3C-SiC (F-43m) with As on 3.12% of the C sites (1.5×10²¹ cm⁻³) (periodic array of neutral dopants, at the undoped r2SCAN lattice, no spin-orbit coupling) was studied in TASK on r2SCAN geometries (remark: the same calculation in HSE06 missed its lab check), where its optical effective mass (undoped host with as many electrons in rigid bands) equals 0.348 m_e and its unscreened plasma energy (undoped host with as many electrons in rigid bands) equals 2.45 eV.